formula & space group & theory & remark & hole mass (harmonic mean over directions) [m_e] \\
\hline
Pb$_{2}$HfTiO$_{6}$ & No. 25 & r2SCAN & doubtful & 0.552 \\